DFT results

Task: estimate the harmonic transition-state theory on r2SCAN+rVV10//rev-vdW-DF2 result for the reaction of 1,3-cyclohexadiene (chd*) to cyclo[CH<sub>2</sub>CHCHCHCHCH]* + H* on Cl-covered Rh(111) with 6.0 Cl per nm² (1.01 nm² cell, chd: 1,3-cyclohexadiene) (remark: the same calculation in rev-vdW-DF2 missed its lab check on clean surfaces' barriers; the layer rearranges into a higher form than its reference, and a lower one may exist; the slab's lower magnetic state isn't used; may be too fast, as any rise to the separated fragments isn't counted).
Answer: log10(k<sub>f</sub>/s⁻¹) at 200 °C 12.5, log10(k<sub>f</sub>/s⁻¹) at 300 °C 12.5 and log10(k<sub>f</sub>/s⁻¹) at 400 °C 12.6

Q: What does harmonic transition-state theory on r2SCAN+rVV10//rev-vdW-DF2 give for CH<sub>3</sub>CH<sub>2</sub>I* → CH<sub>3</sub>CHI* + H* on Mo(110) precovered with 1.7 C<sub>6</sub>H<sub>6</sub>/nm² (1.75 nm² of surface per periodic cell) (remark: the same calculation in rev-vdW-DF2 missed its lab check on clean surfaces' barriers; only an estimate, as no saddle converged; may be too fast, as any rise to the separated fragments isn't counted; a reactant or product has no intact minimum; further bonds break past the saddle)?
A: The log10(k<sub>f</sub>/s⁻¹) at 200 °C is 10.9, the log10(k<sub>f</sub>/s⁻¹) at 300 °C is 11.0 and the log10(k<sub>f</sub>/s⁻¹) at 400 °C is 11.1.